Relaxed structures from a DFT study of AlMe2(OiPr) adsorbed on hydroxylated β-Ga2O3(010), with 5.8 terminal OH and 5.8 bridging OH per nm²

They can include metastable forms and reference structures, such as a clean host or a free molecule. Learned potentials proposed many of the starting structures, and made any amorphous part.

A slab (AlC5Ga48H45O89), relaxed in r2SCAN+rVV10 with the first 64 atoms held:
188
Lattice="11.595 0 0 -2.9132 11.8541 0 0 0 36" pbc="T T F"
H 0.086 2.013 5
H 5.877 2.017 5.003
H 3.481 5.823 5.08
H 9.279 5.826 5.08
H 0.776 6.104 5.14
H 6.575 6.106 5.142
H 3.143 9.469 5.338
H 8.938 9.467 5.337
O 2.661 6.245 5.365
O 8.458 6.245 5.366
O -0.102 5.953 5.536
O 5.697 5.956 5.538
O 2.764 10.25 5.752
O 8.56 10.249 5.751
O -0.211 1.915 5.909
O 5.583 1.913 5.912
H -0.789 7.461 6.334
H 5.008 7.463 6.335
H 4.661 0.448 6.402
H 10.461 0.448 6.402
H -1.98 11.414 6.382
H 3.818 11.414 6.382
H 4.384 3.201 6.571
H 10.173 3.206 6.567
Ga 0.117 4.928 7.009
Ga 5.914 4.929 7.009
Ga 2.827 6.977 6.999
Ga 8.624 6.977 7
O 1.466 0.061 7.066
O 7.263 0.061 7.067
O -1.32 7.886 7.054
O 4.476 7.888 7.054
O 1.3 11.826 7.138
O 7.098 11.827 7.137
O 1.547 3.789 7.156
O 7.344 3.789 7.156
O 4.306 3.982 7.152
O 10.102 3.982 7.155
O 1.374 8.075 7.207
O 7.172 8.075 7.207
Ga 1.709 9.922 7.244
Ga 7.506 9.922 7.244
Ga 1.116 1.959 7.26
Ga 6.912 1.959 7.261
Ga 2.921 4.041 8.534
Ga 8.717 4.042 8.535
Ga 4.236 1.048 8.644
Ga 10.034 1.049 8.644
O 2.686 2.036 8.598
O 8.483 2.036 8.598
O 0.06 5.902 8.586
O 5.857 5.903 8.587
O 2.857 5.961 8.554
O 8.654 5.961 8.554
Ga -0.029 7.827 8.558
Ga 5.768 7.827 8.558
O 0.17 9.835 8.603
O 5.967 9.835 8.604
Ga -1.381 10.825 8.586
Ga 4.416 10.825 8.587
O 2.834 9.941 8.747
O 8.632 9.941 8.747
O 0.025 1.931 8.768
O 5.823 1.93 8.769
O -1.287 7.879 10.041
O 4.503 7.885 10.033
O 1.539 3.848 10.136
O 7.342 3.853 10.13
O 4.144 3.976 10.064
O 9.942 3.988 10.068
Ga -0.037 4.843 10.079
Ga 5.761 4.831 10.069
Ga 2.901 7.003 10.067
Ga 8.698 7.007 10.063
O 1.33 8.011 10.143
O 7.129 8.014 10.129
O 4.269 0.047 10.188
O 10.078 0.05 10.187
Ga 1.324 1.877 10.224
Ga 7.132 1.877 10.208
Ga 1.545 9.991 10.212
Ga 7.349 9.994 10.21
O -1.403 11.822 10.158
O 4.396 11.817 10.15
Ga 5.682 7.815 11.549
O 8.576 2.064 11.645
Ga 2.973 4.043 11.586
Ga 8.78 4.059 11.601
O 0.036 5.89 11.594
O 5.825 5.897 11.57
O 2.804 5.95 11.575
O 8.599 5.979 11.584
Ga -0.119 7.812 11.567
O 5.893 9.799 11.629
Ga 4.352 1.064 11.73
Ga 10.153 1.068 11.728
O 5.964 1.927 11.721
O 2.776 2.068 11.673
O 0.092 9.802 11.653
O 2.703 9.935 11.743
O 8.518 9.934 11.736
Ga -1.474 10.822 11.715
Ga 4.32 10.794 11.69
O 0.165 1.946 11.751
O 4.375 7.837 12.981
O -1.403 7.857 13.021
O 4.272 4.029 13.07
O 9.99 4.074 13.107
Ga 0.024 4.871 13.121
Ga 5.856 4.902 13.102
Ga 2.791 6.94 13.114
Ga 8.601 6.997 13.105
O 7.037 7.97 13.135
O 10.092 0.019 13.235
Ga 7.231 1.872 13.2
O 1.612 3.918 13.197
O 7.405 3.921 13.151
O 1.252 7.946 13.171
Ga 1.449 9.959 13.234
Ga 7.245 9.957 13.218
O 4.372 11.809 13.227
O 4.27 0.037 13.257
Ga 1.413 1.919 13.269
O -1.432 11.843 13.268
Ga -0.297 7.849 14.537
Ga 5.442 7.881 14.507
O 5.816 1.992 14.56
O 8.597 2.099 14.559
O 2.812 2.183 14.635
Ga 3.208 4.017 14.598
Ga 8.805 4.001 14.648
O 2.915 5.889 14.645
O 0.096 5.957 14.635
O 0.05 9.694 14.589
O 5.833 9.708 14.576
O 0.036 1.988 14.668
O 5.933 5.981 14.65
O 8.542 5.998 14.704
O 8.542 9.882 14.731
Ga 4.234 1.041 14.818
Ga 10.036 1.016 14.797
O 2.748 9.921 14.765
Ga -1.404 10.795 14.8
Ga 4.405 10.842 14.803
H 6.882 5.962 14.93
H -0.096 2.796 15.202
H 6.18 2.538 15.277
H -0.424 5.478 15.328
H 3.436 6.459 15.319
H 9.112 6.507 15.37
H 8.008 10.302 15.449
H 2.206 10.381 15.457
O 10.263 4.073 15.87
O 4.237 7.637 15.903
O -1.39 7.531 16.014
H 3.644 8.398 15.958
O 7.235 3.816 16.065
O 1.545 11.838 16.269
O 7.345 11.834 16.264
O 4.132 4.053 16.363
H -1.766 8.315 16.426
O -1.231 11.521 16.436
O 4.552 11.674 16.391
H 7.589 3.013 16.478
H 1.404 4.624 16.462
H 0.849 0.049 16.741
H 0.669 11.674 16.666
H 6.48 11.688 16.684
H 6.596 0.023 16.759
H 10.02 4.172 16.795
H 2.108 2.203 16.979
Al 5.836 4.308 17.192
H 2.334 5.959 17.169
H 6.731 6.741 17.239
C 2.021 4.926 17.316
C 3.195 3.993 17.511
C 2.747 2.574 17.782
H 3.598 1.903 17.88
C 6.123 6.109 17.896
H 5.877 1.814 18.029
H 5.212 6.676 18.093
H 1.382 4.877 18.199
H 3.767 4.358 18.374
C 6.035 2.807 18.467
H 2.181 2.546 18.716
H 6.674 6.03 18.84
H 7.058 2.808 18.866
H 5.379 2.858 19.341

A slab (AlC5Ga48H45O89), relaxed in r2SCAN+rVV10 with the first 64 atoms held:
188
Lattice="11.595 0 0 -2.9132 11.8541 0 0 0 36" pbc="T T F"
H 0.086 2.013 5
H 5.877 2.017 5.003
H 3.481 5.823 5.08
H 9.279 5.826 5.08
H 0.776 6.104 5.14
H 6.575 6.106 5.142
H 3.143 9.469 5.338
H 8.938 9.467 5.337
O 2.661 6.245 5.365
O 8.458 6.245 5.366
O -0.102 5.953 5.536
O 5.697 5.956 5.538
O 2.764 10.25 5.752
O 8.56 10.249 5.751
O -0.211 1.915 5.909
O 5.583 1.913 5.912
H -0.789 7.461 6.334
H 5.008 7.463 6.335
H 4.661 0.448 6.402
H 10.461 0.448 6.402
H -1.98 11.414 6.382
H 3.818 11.414 6.382
H 4.384 3.201 6.571
H 10.173 3.206 6.567
Ga 0.117 4.928 7.009
Ga 5.914 4.929 7.009
Ga 2.827 6.977 6.999
Ga 8.624 6.977 7
O 1.466 0.061 7.066
O 7.263 0.061 7.067
O -1.32 7.886 7.054
O 4.476 7.888 7.054
O 1.3 11.826 7.138
O 7.098 11.827 7.137
O 1.547 3.789 7.156
O 7.344 3.789 7.156
O 4.306 3.982 7.152
O 10.102 3.982 7.155
O 1.374 8.075 7.207
O 7.172 8.075 7.207
Ga 1.709 9.922 7.244
Ga 7.506 9.922 7.244
Ga 1.116 1.959 7.26
Ga 6.912 1.959 7.261
Ga 2.921 4.041 8.534
Ga 8.717 4.042 8.535
Ga 4.236 1.048 8.644
Ga 10.034 1.049 8.644
O 2.686 2.036 8.598
O 8.483 2.036 8.598
O 0.06 5.902 8.586
O 5.857 5.903 8.587
O 2.857 5.961 8.554
O 8.654 5.961 8.554
Ga -0.029 7.827 8.558
Ga 5.768 7.827 8.558
O 0.17 9.835 8.603
O 5.967 9.835 8.604
Ga -1.381 10.825 8.586
Ga 4.416 10.825 8.587
O 2.834 9.941 8.747
O 8.632 9.941 8.747
O 0.025 1.931 8.768
O 5.823 1.93 8.769
O 4.153 3.977 10.048
O 9.947 3.981 10.05
O -1.292 7.887 10.039
O 4.509 7.88 10.039
O 1.542 3.846 10.132
O 7.336 3.846 10.138
Ga -0.034 4.84 10.072
Ga 5.761 4.844 10.082
Ga 2.898 7.013 10.058
Ga 8.699 7.004 10.07
O 1.33 8.02 10.139
O 7.13 8.012 10.136
O 10.071 0.049 10.189
O 4.273 0.051 10.192
Ga 1.329 1.872 10.217
Ga 7.121 1.869 10.226
Ga 1.546 9.995 10.213
Ga 7.344 9.993 10.211
O -1.402 11.817 10.152
O 4.394 11.815 10.159
Ga 2.99 4.041 11.565
Ga 8.778 4.047 11.564
O 0.045 5.912 11.57
O 5.849 5.891 11.596
O 2.81 5.958 11.562
O 8.617 5.963 11.588
Ga -0.131 7.83 11.567
Ga 5.684 7.808 11.56
O 5.892 9.797 11.646
Ga 4.352 1.055 11.741
Ga 10.149 1.065 11.733
O 0.171 1.92 11.738
O 2.78 2.055 11.657
O 8.571 2.063 11.665
O 0.089 9.81 11.653
O 8.507 9.939 11.741
O 2.697 9.958 11.743
Ga -1.48 10.817 11.704
Ga 4.321 10.805 11.713
O 5.965 1.92 11.761
O 4.281 4.018 13.015
O 10.081 4.011 13.004
O 4.379 7.847 12.994
O -1.421 7.858 13.02
Ga 0.075 4.897 13.087
Ga 5.869 4.898 13.143
Ga 2.79 6.967 13.083
Ga 8.596 6.956 13.133
Ga 1.415 1.909 13.247
O 1.627 3.914 13.153
O 7.433 3.918 13.186
O 7.036 7.932 13.153
O 1.241 7.957 13.159
Ga 7.251 9.951 13.228
O 4.284 0.034 13.291
O 10.074 0.03 13.254
Ga 7.219 1.898 13.26
Ga 1.452 9.958 13.253
O -1.425 11.833 13.255
O 4.38 11.83 13.253
Ga 3.185 4.017 14.536
Ga 9.002 3.998 14.523
Ga -0.315 7.85 14.536
Ga 5.467 7.861 14.509
O 0.037 1.985 14.636
O 2.793 2.179 14.605
O 8.592 2.157 14.645
O 2.788 5.91 14.606
O 0.077 5.958 14.607
O 0.058 9.692 14.599
O 5.879 9.688 14.592
O 5.86 1.991 14.682
O 8.635 5.895 14.675
O 5.837 5.973 14.677
O 2.824 9.913 14.656
O 8.556 9.879 14.731
Ga 10.034 1.025 14.819
Ga 4.247 1.084 14.8
Ga -1.4 10.783 14.777
Ga 4.446 10.826 14.808
H -0.025 2.764 15.219
H 2.882 9.139 15.247
H -0.371 5.465 15.337
H 3.236 6.397 15.339
H 5.301 5.465 15.361
H 9.157 6.405 15.363
H 8.033 10.326 15.443
H 6.185 2.17 15.609
O 10.334 4.053 15.864
O 4.142 7.82 15.856
O 4.261 4.348 16.003
O -1.376 7.528 16.023
O 7.432 11.844 16.27
H -1.738 8.309 16.449
O -1.225 11.51 16.424
O 4.731 11.593 16.4
O 4.142 0.375 16.493
H 4.631 3.602 16.493
H 3.172 0.099 16.604
H 7.111 0.512 16.642
H 7.402 4.294 16.596
H 0.903 0.146 16.702
H 6.553 11.652 16.651
H 10.035 4.03 16.777
H 4.423 7.932 16.768
O 6.085 2.129 17.282
H 8.784 2.155 17.363
C 7.058 4.312 17.637
H 6.103 4.838 17.651
H 2.903 2.928 18.02
Al 4.785 1.124 18.065
C 6.923 2.893 18.162
H 7.778 4.884 18.226
C 8.273 2.218 18.328
H 8.158 1.203 18.711
H 3.38 10.982 18.695
C 3.338 2.256 18.768
H 8.9 2.778 19.026
H 2.519 1.634 19.147
H 6.436 2.942 19.149
C 2.626 11.582 19.214
H 3.653 2.885 19.608
H 1.85 10.895 19.566
H 6.014 0.136 20.113

A slab (AlC5Ga48H45O89), relaxed in r2SCAN+rVV10 with the first 64 atoms held:
188
Lattice="11.595 0 0 -2.9132 11.8541 0 0 0 36" pbc="T T F"
H 0.086 2.013 5
H 5.877 2.017 5.003
H 3.481 5.823 5.08
H 9.279 5.826 5.08
H 0.776 6.104 5.14
H 6.575 6.106 5.142
H 3.143 9.469 5.338
H 8.938 9.467 5.337
O 2.661 6.245 5.365
O 8.458 6.245 5.366
O -0.102 5.953 5.536
O 5.697 5.956 5.538
O 2.764 10.25 5.752
O 8.56 10.249 5.751
O -0.211 1.915 5.909
O 5.583 1.913 5.912
H -0.789 7.461 6.334
H 5.008 7.463 6.335
H 4.661 0.448 6.402
H 10.461 0.448 6.402
H -1.98 11.414 6.382
H 3.818 11.414 6.382
H 4.384 3.201 6.571
H 10.173 3.206 6.567
Ga 0.117 4.928 7.009
Ga 5.914 4.929 7.009
Ga 2.827 6.977 6.999
Ga 8.624 6.977 7
O 1.466 0.061 7.066
O 7.263 0.061 7.067
O -1.32 7.886 7.054
O 4.476 7.888 7.054
O 1.3 11.826 7.138
O 7.098 11.827 7.137
O 1.547 3.789 7.156
O 7.344 3.789 7.156
O 4.306 3.982 7.152
O 10.102 3.982 7.155
O 1.374 8.075 7.207
O 7.172 8.075 7.207
Ga 1.709 9.922 7.244
Ga 7.506 9.922 7.244
Ga 1.116 1.959 7.26
Ga 6.912 1.959 7.261
Ga 2.921 4.041 8.534
Ga 8.717 4.042 8.535
Ga 4.236 1.048 8.644
Ga 10.034 1.049 8.644
O 2.686 2.036 8.598
O 8.483 2.036 8.598
O 0.06 5.902 8.586
O 5.857 5.903 8.587
O 2.857 5.961 8.554
O 8.654 5.961 8.554
Ga -0.029 7.827 8.558
Ga 5.768 7.827 8.558
O 0.17 9.835 8.603
O 5.967 9.835 8.604
Ga -1.381 10.825 8.586
Ga 4.416 10.825 8.587
O 2.834 9.941 8.747
O 8.632 9.941 8.747
O 0.025 1.931 8.768
O 5.823 1.93 8.769
O 4.149 3.978 10.049
O -1.287 7.874 10.044
O 4.505 7.886 10.04
O 1.54 3.847 10.134
O 7.338 3.851 10.135
O 9.946 3.982 10.051
Ga -0.036 4.844 10.079
Ga 5.76 4.84 10.07
Ga 2.901 7.002 10.073
Ga 8.696 7.004 10.07
O 1.332 8.008 10.139
O 7.128 8.017 10.139
O 4.275 0.046 10.186
O 10.073 0.048 10.187
Ga 1.327 1.871 10.221
Ga 7.127 1.875 10.218
Ga 1.547 9.988 10.212
Ga 7.346 9.991 10.208
O -1.404 11.815 10.155
O 4.397 11.819 10.152
Ga 2.981 4.045 11.565
Ga 8.783 4.051 11.572
O 0.052 5.884 11.595
O 5.839 5.907 11.569
O 2.826 5.963 11.593
O 8.609 5.969 11.591
Ga -0.117 7.802 11.572
Ga 5.67 7.823 11.566
O 0.098 9.793 11.64
O 5.887 9.811 11.649
Ga 4.354 1.061 11.73
Ga 10.147 1.07 11.721
O 5.97 1.921 11.741
O 2.776 2.056 11.658
O 8.571 2.06 11.654
O 2.709 9.937 11.743
O 8.502 9.947 11.744
Ga -1.47 10.8 11.701
Ga 4.313 10.818 11.702
O 0.169 1.926 11.752
O 4.29 3.999 13.004
O 10.068 3.998 13.015
O -1.402 7.86 13.017
O 4.383 7.864 13.024
Ga 0.069 4.865 13.126
Ga 5.872 4.895 13.087
Ga 2.805 6.957 13.139
Ga 8.604 6.988 13.122
O 4.273 0.026 13.248
Ga 1.428 1.892 13.25
O 1.647 3.904 13.171
O 7.424 3.915 13.169
O 1.249 7.935 13.165
O 7.036 7.96 13.151
Ga 1.443 9.948 13.229
Ga 7.235 9.963 13.22
O -1.426 11.822 13.243
O 10.065 0.041 13.259
Ga 7.209 1.908 13.253
O 4.366 11.83 13.256
Ga 3.208 3.989 14.522
Ga 8.981 4.026 14.547
Ga -0.297 7.838 14.543
Ga 5.502 7.849 14.533
O 2.792 2.146 14.645
O 8.583 2.174 14.616
O 0.074 5.931 14.638
O 8.621 5.934 14.644
O 5.892 5.958 14.605
O 0.054 9.691 14.575
O 5.867 9.702 14.608
O 0.065 1.988 14.665
O 5.837 1.964 14.653
O 2.858 5.886 14.674
O 2.745 9.883 14.739
O 8.567 9.901 14.701
Ga 4.233 1.012 14.817
Ga 10.043 1.093 14.764
Ga -1.376 10.814 14.792
Ga 4.386 10.775 14.772
H 5.754 2.756 15.218
H 5.449 5.468 15.338
H -0.426 5.459 15.359
H 3.378 6.392 15.364
H 9.106 6.395 15.375
H 8.052 10.056 15.508
H 2.223 10.338 15.452
H 0.385 2.15 15.597
O 4.547 4.036 15.857
O 10.06 4.302 16.008
O 4.444 7.529 16.021
O -1.335 7.57 16.042
O 1.591 11.818 16.264
O 9.996 0.241 16.408
H 4.07 8.304 16.449
O -1.142 11.526 16.418
O 4.609 11.491 16.42
H 9.011 0.001 16.532
H 10.358 3.543 16.523
H 1.287 0.483 16.648
H 1.626 4.182 16.579
H -1.539 8.344 16.573
H 0.708 11.612 16.63
H 6.793 0.199 16.709
H 4.253 4.007 16.771
O 0.293 2.035 17.266
H 2.994 2.077 17.419
C 1.261 4.224 17.612
H 0.314 4.764 17.596
H 8.53 2.648 17.751
Al 10.563 1.038 18.004
C 1.109 2.815 18.157
H 1.976 4.8 18.205
C 2.452 2.139 18.366
C 9.055 2.163 18.581
H 2.326 1.125 18.747
H -2.454 10.924 18.76
H 8.312 1.557 19.112
H 3.057 2.7 19.082
H 0.596 2.879 19.13
C 8.339 11.515 19.212
H 9.345 2.962 19.272
H 7.551 10.817 19.515
H 0.058 0.085 20.139

A slab (AlC5Ga48H45O89), relaxed in r2SCAN+rVV10 with the first 64 atoms held:
188
Lattice="11.595 0 0 -2.9132 11.8541 0 0 0 36" pbc="T T F"
H 0.086 2.013 5
H 5.877 2.017 5.003
H 3.481 5.823 5.08
H 9.279 5.826 5.08
H 0.776 6.104 5.14
H 6.575 6.106 5.142
H 3.143 9.469 5.338
H 8.938 9.467 5.337
O 2.661 6.245 5.365
O 8.458 6.245 5.366
O -0.102 5.953 5.536
O 5.697 5.956 5.538
O 2.764 10.25 5.752
O 8.56 10.249 5.751
O -0.211 1.915 5.909
O 5.583 1.913 5.912
H -0.789 7.461 6.334
H 5.008 7.463 6.335
H 4.661 0.448 6.402
H 10.461 0.448 6.402
H -1.98 11.414 6.382
H 3.818 11.414 6.382
H 4.384 3.201 6.571
H 10.173 3.206 6.567
Ga 0.117 4.928 7.009
Ga 5.914 4.929 7.009
Ga 2.827 6.977 6.999
Ga 8.624 6.977 7
O 1.466 0.061 7.066
O 7.263 0.061 7.067
O -1.32 7.886 7.054
O 4.476 7.888 7.054
O 1.3 11.826 7.138
O 7.098 11.827 7.137
O 1.547 3.789 7.156
O 7.344 3.789 7.156
O 4.306 3.982 7.152
O 10.102 3.982 7.155
O 1.374 8.075 7.207
O 7.172 8.075 7.207
Ga 1.709 9.922 7.244
Ga 7.506 9.922 7.244
Ga 1.116 1.959 7.26
Ga 6.912 1.959 7.261
Ga 2.921 4.041 8.534
Ga 8.717 4.042 8.535
Ga 4.236 1.048 8.644
Ga 10.034 1.049 8.644
O 2.686 2.036 8.598
O 8.483 2.036 8.598
O 0.06 5.902 8.586
O 5.857 5.903 8.587
O 2.857 5.961 8.554
O 8.654 5.961 8.554
Ga -0.029 7.827 8.558
Ga 5.768 7.827 8.558
O 0.17 9.835 8.603
O 5.967 9.835 8.604
Ga -1.381 10.825 8.586
Ga 4.416 10.825 8.587
O 2.834 9.941 8.747
O 8.632 9.941 8.747
O 0.025 1.931 8.768
O 5.823 1.93 8.769
O -1.286 7.875 10.042
O 4.502 7.882 10.033
O 1.541 3.85 10.136
O 7.339 3.854 10.135
O 4.145 3.976 10.064
O 9.939 3.99 10.072
Ga -0.038 4.841 10.08
Ga 5.76 4.834 10.07
Ga 2.902 6.995 10.073
Ga 8.697 7.005 10.064
O 1.332 8.004 10.142
O 7.128 8.012 10.127
O 4.391 11.825 10.147
O 4.274 0.047 10.187
O 10.075 0.051 10.186
Ga 1.324 1.878 10.221
Ga 7.128 1.884 10.217
Ga 1.547 9.988 10.209
Ga 7.347 9.995 10.206
O -1.4 11.822 10.155
Ga 5.681 7.817 11.548
O 8.57 2.069 11.648
Ga 2.978 4.036 11.588
Ga 8.783 4.061 11.613
O 0.038 5.881 11.601
O 2.813 5.944 11.588
O 5.82 5.897 11.572
O 8.596 5.979 11.588
Ga -0.114 7.804 11.564
O 0.099 9.799 11.643
O 5.89 9.803 11.624
Ga 4.348 1.062 11.728
Ga 10.149 1.077 11.722
O 0.165 1.948 11.746
O 5.955 1.94 11.745
O 2.774 2.066 11.663
O 2.709 9.93 11.736
O 8.519 9.931 11.727
Ga -1.471 10.812 11.705
Ga 4.319 10.802 11.683
O 4.374 7.846 12.984
O -1.391 7.863 13.016
O 4.286 4 13.077
O 9.987 4.065 13.12
Ga 0.021 4.864 13.131
Ga 5.857 4.9 13.103
Ga 2.799 6.937 13.128
Ga 8.608 7.008 13.102
O 7.041 7.984 13.124
O 4.288 0.029 13.247
O 10.087 0.021 13.224
Ga 7.217 1.895 13.222
O 1.616 3.911 13.209
O 7.401 3.916 13.169
O 1.259 7.941 13.166
Ga 1.451 9.954 13.221
Ga 7.248 9.965 13.206
O 4.365 11.821 13.218
Ga 1.414 1.904 13.262
O -1.432 11.832 13.256
Ga -0.279 7.847 14.53
Ga 5.461 7.894 14.495
O 2.841 2.145 14.59
O 8.586 2.094 14.57
Ga 3.198 3.99 14.59
O 0.123 5.958 14.639
O 5.928 6.006 14.619
O 0.053 9.695 14.573
O 5.836 9.724 14.574
O 0.036 1.977 14.657
Ga 8.808 3.981 14.688
O 2.928 5.88 14.659
O 8.603 6.031 14.693
O 8.54 9.88 14.72
Ga 4.264 1.024 14.817
Ga 10.032 1.014 14.786
O 5.894 1.969 14.751
O 2.746 9.891 14.759
Ga -1.403 10.789 14.788
Ga 4.385 10.824 14.77
H 6.848 5.924 14.95
H -0.151 2.817 15.134
H 3.461 6.418 15.334
H 9.178 6.549 15.345
H -0.37 5.479 15.351
H 8.007 10.292 15.442
H 2.188 10.358 15.44
H 6.468 1.635 15.473
O 10.336 4.052 15.842
O 4.317 7.635 15.935
O -1.342 7.55 16.03
H 3.718 8.384 16.037
O 7.402 4.156 16.135
O 1.488 11.754 16.234
O 4.088 3.989 16.337
O 4.452 11.811 16.285
O 7.322 11.835 16.258
H -1.703 8.342 16.439
O -1.252 11.494 16.436
H 1.46 3.033 16.646
H 7.746 4.92 16.616
H 0.599 11.6 16.604
H 0.841 0.059 16.725
H 6.454 11.706 16.674
H 10.144 3.893 16.771
H 3.649 11.726 16.817
H 1.788 5.557 16.89
Al 5.826 3.958 17.123
H 2.645 1.925 17.338
C 2.174 2.898 17.463
C 3.185 4.021 17.51
H 3.275 6.177 17.637
H 5.826 6.532 17.608
C 2.533 5.38 17.669
H 5.236 1.487 17.851
H 6.952 1.84 18.037
C 5.949 2.269 18.121
C 6.002 5.617 18.183
H 1.608 2.896 18.398
H 3.834 3.846 18.376
H 2.023 5.416 18.634
H 7.006 5.695 18.622
H 5.317 5.659 19.035
H 5.796 2.48 19.186

A slab (AlC5Ga48H45O89), relaxed in r2SCAN+rVV10 with the first 64 atoms held:
188
Lattice="11.595 0 0 -2.9132 11.8541 0 0 0 36" pbc="T T F"
H 0.086 2.013 5
H 5.877 2.017 5.003
H 3.481 5.823 5.08
H 9.279 5.826 5.08
H 0.776 6.104 5.14
H 6.575 6.106 5.142
H 3.143 9.469 5.338
H 8.938 9.467 5.337
O 2.661 6.245 5.365
O 8.458 6.245 5.366
O -0.102 5.953 5.536
O 5.697 5.956 5.538
O 2.764 10.25 5.752
O 8.56 10.249 5.751
O -0.211 1.915 5.909
O 5.583 1.913 5.912
H -0.789 7.461 6.334
H 5.008 7.463 6.335
H 4.661 0.448 6.402
H 10.461 0.448 6.402
H -1.98 11.414 6.382
H 3.818 11.414 6.382
H 4.384 3.201 6.571
H 10.173 3.206 6.567
Ga 0.117 4.928 7.009
Ga 5.914 4.929 7.009
Ga 2.827 6.977 6.999
Ga 8.624 6.977 7
O 1.466 0.061 7.066
O 7.263 0.061 7.067
O -1.32 7.886 7.054
O 4.476 7.888 7.054
O 1.3 11.826 7.138
O 7.098 11.827 7.137
O 1.547 3.789 7.156
O 7.344 3.789 7.156
O 4.306 3.982 7.152
O 10.102 3.982 7.155
O 1.374 8.075 7.207
O 7.172 8.075 7.207
Ga 1.709 9.922 7.244
Ga 7.506 9.922 7.244
Ga 1.116 1.959 7.26
Ga 6.912 1.959 7.261
Ga 2.921 4.041 8.534
Ga 8.717 4.042 8.535
Ga 4.236 1.048 8.644
Ga 10.034 1.049 8.644
O 2.686 2.036 8.598
O 8.483 2.036 8.598
O 0.06 5.902 8.586
O 5.857 5.903 8.587
O 2.857 5.961 8.554
O 8.654 5.961 8.554
Ga -0.029 7.827 8.558
Ga 5.768 7.827 8.558
O 0.17 9.835 8.603
O 5.967 9.835 8.604
Ga -1.381 10.825 8.586
Ga 4.416 10.825 8.587
O 2.834 9.941 8.747
O 8.632 9.941 8.747
O 0.025 1.931 8.768
O 5.823 1.93 8.769
O -1.288 7.876 10.044
O 4.507 7.883 10.037
O 1.538 3.852 10.139
O 7.343 3.853 10.136
O 4.142 3.982 10.066
O 9.944 3.99 10.064
Ga 5.76 4.834 10.072
Ga -0.036 4.851 10.089
Ga 2.902 7.006 10.064
Ga 8.697 7.002 10.068
O 1.329 8.01 10.139
O 7.127 8.008 10.132
O -1.404 11.826 10.148
O 4.274 0.045 10.186
O 10.075 0.047 10.184
Ga 1.327 1.884 10.218
Ga 7.13 1.879 10.211
Ga 1.547 9.988 10.211
Ga 7.343 9.988 10.205
O 4.395 11.819 10.152
O 8.577 2.061 11.649
Ga 2.975 4.056 11.598
Ga 8.791 4.057 11.6
O 0.034 5.891 11.611
O 5.833 5.888 11.58
O 2.8 5.965 11.576
O 8.607 5.974 11.593
Ga -0.122 7.809 11.571
Ga 5.68 7.807 11.56
O 0.095 9.801 11.643
O 5.891 9.799 11.631
Ga 4.357 1.069 11.72
Ga 10.151 1.063 11.723
O 5.968 1.935 11.73
O 2.779 2.068 11.655
O 2.708 9.93 11.743
O 8.511 9.93 11.726
Ga -1.476 10.805 11.686
Ga 4.319 10.798 11.693
O 0.162 1.942 11.753
O 4.38 7.843 12.996
O -1.412 7.879 13.021
O 4.248 4.044 13.079
O 10.025 4.033 13.081
Ga 5.853 4.879 13.109
Ga 2.783 6.963 13.111
Ga 8.604 6.995 13.113
O 7.044 7.976 13.138
O 4.297 0.03 13.243
O 10.099 0.016 13.234
Ga 1.431 1.911 13.23
Ga 7.249 1.885 13.212
O 1.616 3.91 13.198
O 7.42 3.911 13.183
Ga 0.04 4.875 13.151
O 1.234 7.965 13.167
Ga 7.239 9.949 13.208
Ga 1.441 9.957 13.226
O -1.413 11.826 13.224
O 4.381 11.819 13.232
Ga -0.311 7.85 14.544
Ga 5.445 7.875 14.53
O 5.839 2.003 14.576
O 2.793 2.127 14.594
O 8.648 2.102 14.578
Ga 3.181 4.012 14.637
Ga 8.891 4.003 14.646
O 2.822 5.937 14.642
O 5.948 5.99 14.625
O 0.051 9.711 14.616
O 5.834 9.711 14.581
O 0.051 5.963 14.657
O 8.548 5.969 14.693
O 8.545 9.889 14.735
Ga 4.247 1.048 14.783
Ga 10.076 1.003 14.798
O 0.119 1.942 14.771
O 2.748 9.92 14.76
Ga -1.406 10.809 14.764
Ga 4.405 10.842 14.799
H 6.884 5.973 14.945
H 6.174 2.57 15.294
H 3.34 6.477 15.318
H -0.481 5.468 15.353
H 9.082 6.472 15.385
H 7.993 10.309 15.438
H 0.696 1.543 15.459
H 2.202 10.344 15.462
O 4.272 7.622 15.95
H -0.794 3.503 15.972
O 10.177 4.239 15.977
O -1.429 7.585 16.007
H 3.692 8.387 16.048
O 7.286 3.682 16.201
H 4.858 4.919 16.184
O 4.452 0.066 16.296
H -1.876 8.378 16.314
O -1.391 11.816 16.283
O 7.321 11.815 16.279
C 4.125 4.133 16.426
O 4.521 11.672 16.398
H 7.706 2.849 16.466
H 6.551 0.015 16.738
H 4.542 3.17 16.723
H 6.444 11.678 16.675
H 0.67 11.784 16.704
H -2.224 11.702 16.763
H 7.722 8.617 16.971
H 3.46 4.495 17.21
O 6.812 6.216 17.375
H 6.011 8.768 17.394
Al 6.46 4.56 17.504
C 7.003 8.559 17.794
H 9.194 6.916 18.303
C 7.057 7.17 18.404
H 7.256 9.326 18.529
H 5.795 2.573 18.975
C 8.402 6.886 19.055
C 6.141 3.595 19.152
H 6.265 7.095 19.164
H 8.408 5.895 19.516
H 7.053 3.527 19.753
H 5.387 4.088 19.769
H 8.623 7.619 19.834

The free adsorbate (AlC5H13O), relaxed in r2SCAN+rVV10:
20
AlC5H13O
Al 1.372 0.463 0.149
C 2.548 1.742 -0.716
H 2.906 2.496 -0.008
H 2.054 2.268 -1.534
H 3.443 1.26 -1.12
C 1.929 -0.775 1.547
H 2.746 -0.376 2.153
H 2.298 -1.708 1.107
H 1.116 -1.05 2.222
C -1.569 -1.452 -1.011
C -1.361 -0.333 -0.003
C -2.574 0.576 0.09
O -0.239 0.441 -0.384
H -2.436 -2.061 -0.748
H -0.693 -2.102 -1.051
H -1.728 -1.029 -2.005
H -1.183 -0.785 0.986
H -2.399 1.374 0.813
H -2.768 1.033 -0.882
H -3.46 0.017 0.397
